Within r2SCAN+U, the (001) surface of Sc3WO7 (C2221) (ending in 2 O over ScW and, on the other side, ending in Sc2O3 over 2 O) is found to have an average surface energy of the two slab faces of 1.15 J m⁻², an energy of filled surface states above the top of the valence band of 0.34 eV and a directionally averaged mean tensile surface stress f of 1.2 N/m.

Within r2SCAN+rVV10, the (10-14) surface of MgSe (R3m) (ending in Se over Mg and, on the other side, ending in Mg over Se) is found to have an average surface energy of the two slab faces of 0.72 J m⁻², an energy of filled surface states above the top of the valence band of 0.52 eV and a directionally averaged mean tensile surface stress f of 0.1 N/m.

The (100) surface of silver chromium telluride AgCr2Te4 (Fd-3m, #227) (half a plane of Ag termination above 2 Te) was studied in r2SCAN+rVV10, where its average surface energy of the two slab faces equals 0.71 J m⁻² and its directionally averaged mean tensile surface stress f equals 0.5 N/m.

The (10-11) surface of calcium phosphide CaP (P-62m, #189) (half a plane of Ca termination above CaP) was studied in r2SCAN meta-GGA, where its average surface energy of the two slab faces equals 0.93 J m⁻², its energy of filled surface states above the top of the valence band equals 0.11 eV and its directionally averaged mean tensile surface stress f equals 0.5 N/m.

The (010) surface of lithium samarium germanide Li2Sm2Ge3 (Cmcm, #63) (2 Li termination above Ge and, on the other side, Sm termination above 2 Ge) was studied in r2SCAN meta-GGA, where its average surface energy of the two slab faces equals 1.25 J m⁻² and its directionally averaged mean tensile surface stress f equals 0.6 N/m.

The (110) surface of Sc-Rh-In compound Sc5Rh2In4 (Pbam, #55) (Rh termination above Sc and, on the other side, In termination above In and In) was studied in r2SCAN meta-GGA, where its average surface energy of the two slab faces equals 1.41 J m⁻² and its directionally averaged mean tensile surface stress f equals 1.0 N/m.

Within r2SCAN+rVV10, the (0001) surface of Ba-Pt-Cu-Zn compound Ba4PtCuZn2 (P-6m2, #187) (Ba termination above CuZn and, on the other side, Ba termination above PtZn) is found to have an average surface energy of the two slab faces of 0.27 J m⁻², a cleavage energy Ecl of 34.1 meV Å⁻² and a directionally averaged mean tensile surface stress f of 0.0 N/m.

The (101) surface of Fe-Ga compound Fe4Ga (I4/m, #87) (half a plane of Fe termination above Fe, Fe and Ga and, on the other side, half a plane of Fe termination above Fe and Ga) was studied in r2SCAN meta-GGA, where its average surface energy of the two slab faces equals 2.30 J m⁻² and its directionally averaged mean tensile surface stress f equals 0.7 N/m.

Within r2SCAN+rVV10, the (001) surface of Hg4Te3S (P-4m2) (ending in half a plane of Hg over Te, Hg and S and, on the other side, ending in half a plane of Hg over Te, Hg, Te, Hg and S) is found to have an average surface energy of the two slab faces of 0.23 J m⁻² and a directionally averaged mean tensile surface stress f of 0.3 N/m.

MnOF2 (100) (P2_1/c, #14) (F termination above Mn and, on the other side, O termination above O) was studied in r2SCAN meta-GGA, where its average surface energy of the two slab faces equals 0.27 J m⁻², its energy of filled surface states above the top of the valence band equals 0.18 eV and its directionally averaged mean tensile surface stress f equals 0.2 N/m.

The (112) surface of lanthanum silicide La5Si3 (I4/mcm, #140) (2 La termination above La and, on the other side, La termination above 2 La) was studied in r2SCAN meta-GGA, where its average surface energy of the two slab faces equals 0.91 J m⁻² and its directionally averaged mean tensile surface stress f equals 1.2 N/m.

The (111) surface of TiP2S6 (Fdd2) (ending in half a plane of S over P and, on the other side, ending in half a plane of S over S, S, S and TiP) was studied in r2SCAN meta-GGA, where its average surface energy of the two slab faces equals 0.20 J m⁻² and its directionally averaged mean tensile surface stress f equals 0.1 N/m.

The (111) surface of barium palladium silicide BaPdSi (P2_13, #198) (Ba termination above Pd and, on the other side, Si termination above 3 Pd) was studied in r2SCAN meta-GGA, where its average surface energy of the two slab faces equals 1.01 J m⁻² and its directionally averaged mean tensile surface stress f equals 0.4 N/m.

Within r2SCAN+rVV10, Hg3TeSe2 (110) (Cc, #9) (Hg termination above Se and Hg and, on the other side, Te termination above Hg and Te) is found to have an average surface energy of the two slab faces of 0.36 J m⁻² and a directionally averaged mean tensile surface stress f of 0.2 N/m.

The (021) surface of lanthanum iron oxide La3Fe2O10 (C2/m, #12) (O termination above O, O and Fe and, on the other side, O termination above O) was studied in r2SCAN meta-GGA, where its average surface energy of the two slab faces equals 0.56 J m⁻² and its directionally averaged mean tensile surface stress f equals 0.3 N/m.

The (10-10) surface of titanium ruthenium phosphide TiRuP (P-62m, #189) (TiRuP termination above Ru and, on the other side, Ru termination above P) was studied in r2SCAN meta-GGA, where its average surface energy of the two slab faces equals 2.24 J m⁻² and its directionally averaged mean tensile surface stress f equals 4.1 N/m.